Calculated properties

amorphous InGaZnO4, O atom (bonded to 1 In, 1 Ga and 1 Zn; 2.48 Å from the defect) at interstitial H (charge +1; as a hydroxyl; nearest metals Zn at 2.2 Å, Zn at 2.4 Å, Zn at 2.7 Å, In at 2.7 Å and In at 2.9 Å) | LAK on r2SCAN geometries (remark: such values missed their lab check; a learned potential made the glass) | nuclear quadrupole coupling constant C_Q of ¹⁷O: 4.38 MHz